Calculated properties

compound; symmetry; theory; volume [Å³ per atom]
VNi2Zn3; #123; DFT-r2SCAN; 12.2